compound	space group	case	functional	remark	conduction band minimum below the vacuum level [eV]
(110)-oriented chalcopyrite InAgTe$_{2}$ surface	-	6.8 Å thick film	DFT-PBE	-	4.10
(100)-oriented orthorhombic MgGeN$_{2}$ surface	Pna2$_{1}$	5.5 Å thick film	DFT-PBE	-	3.36
WSeTe	P63mc	sheet, 1 layer	rVV10	doubtful	4.08
(010)-oriented orthorhombic ordered K$_{0.8}$Na$_{0.2}$Cl surface	Immm	12.3 Å thick film	DFT (LDA)	-	1.26